First-principles data

When Sc2BiSb in #166 is calculated with DFT-HSE06, the calculated E_gap is 0.00 eV. We ran DFT-r2SCAN on MnPd5In2 in #69 and found that its maximum local spin magnetic moment μ_spin within a sphere is 4.29 Bohr magnetons. When Rb2Ag2CaBr6 in #12 is calculated with r2SCAN+rVV10, the electron band mass is 0.41 m_e. When SrCaRhZn in #160 is calculated with r2SCAN+rVV10, the plasma energy is 4.22 eV, the √⟨v_F²⟩ is 5.26 ×10⁵ m/s, the ρλ is 15.8 ×10⁻¹⁶ Ω m², the lowest Drude plasma frequency is 3.98 eV, the largest principal plasma frequency is 4.33 eV and the ρλ product along the best axis is 15.0 ×10⁻¹⁶ Ω m².